| crystal | system | functional | remark | doped-to-undoped band velocity ratio at the Fermi surface, corrected for supercell band folding | unfolded spectral weight at the Fermi level [%] | Sn contribution to the band at the Fermi level [%] | Fermi-surface band character from the original atom on the dopant site, before substitution [%] |
|---|---|---|---|---|---|---|---|
| AlP (F-43m) with 6.25% of the Al atoms replaced by Sn (1.5×10²¹ cm⁻³) | neutral dopants in a periodic supercell, undoped r2SCAN lattice parameters, without SOC | HSE06 on r²SCAN geometries | not checked against measurements | 0.96 | 94 | 13 | 3.6 |